Computed values

ReMn2Cu3Al6 (C2/m) (+4.5% uniaxial strain along [001]) was studied in LDA, where its magnetic moment equals 0.43 μB per atom.
tetragonal MnNi (P4/mmm, no. 123) (fixed NiPt cell) was studied in LDA, where its magnetic moment equals 1.94 μB per atom.
rhombohedral Pd4MnMgLi2 (R-3m, no. 166) was studied in PBE, where its magnetic moment equals 0.56 μB per atom.
Eu2SnO4 (P42/ncm) was studied in PBE+U, where its magnetic moment equals 2.00 μB per atom.
Within rVV10, hexagonal Co3Hf3GeSi2 (P-62m, no. 189) is found to have a magnetic moment of 0.09 μB per atom.
cubic SnNi4V4Si3 (P-43m, no. 215) (under uniaxial strain of -0.8% in the [111] direction) was studied in PBE, where its magnetic moment equals 0.33 μB per atom.
Within RPBE, trigonal MoVCl6 (P-31m, no. 162) is found to have a magnetic moment of 0.48 μB per atom.
rocksalt chromium nitride was studied in HSE06 (remark: not the ground state), where its magnetic moment equals 1.48 μB per atom.
Within LDA, tetragonal Al2AgCo2Ni (P-4m2, no. 115) is found to have a magnetic moment of 0.46 μB per atom.
monoclinic Co2Rh (C2/m, no. 12) (-3% [010] uniaxial strain, lateral dimensions fixed) was studied in PBEsol, where its magnetic moment equals 1.15 μB per atom.
hexagonal Ta3Co2Rb3O12 (P-62m, no. 189) was studied in PBE+U, where its magnetic moment equals 0.00 μB per atom.
orthorhombic TaMnO2Se2 (Cmmm, no. 65) was studied in LDA, where its magnetic moment equals 0.00 μB per atom.